DFT results

Task: estimate the DFT-r2SCAN result for Ti on Ga's site next to a vacancy of O in beta-Ga2O3 [C2/m] (on the Ga site with 6 O neighbours at a mean 2.00 Å and the O site with 4 Ga neighbours at a mean 2.01 Å, net spin 0 μB at charge +3 and 1 μB at charge +2) (remark: one charge is never the lowest (negative U); the pair isn't bound at some charges; such energies were too low in their lab check).
Answer: vertical photoionization energy (electron release from charge +2) 1.67 eV